Within r2SCAN+rVV10 with HSE06 band edges, a Fm-3m VH2(110) contact on Pnma MoO3(100) (remark: this method failed a lab check: a barrier's change between two metals on one substrate) is found to have a Schottky barrier height for electrons of 0.23 eV and a Schottky barrier height for holes of 2.98 eV.
Within r2SCAN, an interstitial hydrogen impurity at the film-substrate interface of Si0.75Ge0.25 on Si(001) (areal density 0.84 × 10¹⁴ cm⁻²) (remark: the alloy is an ordered stand-in) is found to have a segregation energy from bulk Si of -0.02 eV and a ΔE_seg (Si0.75Ge0.25 bulk → interface) of -0.02 eV.
ML PtS2 contacted by Rh(111) was studied in r2SCAN+rVV10, where its unrelaxed work of separation W_sep equals 2.015 J/m2, its vertical distance between the monolayer and the surface equals 2.037 angstrom, its work function Φ of the contact equals 5.232 eV and its vacuum level (VL) shift due to the added sheet equals 0.190 eV.
Within r2SCAN+rVV10, Pnnm CaBr2(110) on P-4m2 Si3Ge(112) [diamond structure (110)] is found to have a work of separation of 0.43 J/m2, a minimum interfacial distance of 2.41 angstrom and an interface dipole of 0.22 eV.
Within r2SCAN, RhSn2 on diamond(110) is found to have an interfacial energy γ of 4.18 J/m2.
Within r2SCAN+rVV10, Fm-3m LaBi(100)/Im-3m Fe(100) is found to have a work of separation of 1.53 J/m2, a minimum interfacial distance of 2.71 angstrom and a contact potential difference (CPD) of -0.06 eV.
Within r2SCAN+rVV10, P4/mmm TiAlN2(001) [rock salt (100)] on Fm-3m SrO(100) (remark: this method failed a lab check: work of separation) is found to have a work of separation of 0.91 J/m2.
Within r2SCAN, a RhSi/GaP(001) Schottky junction is found to have an interfacial energy γ of 1.47 J/m2.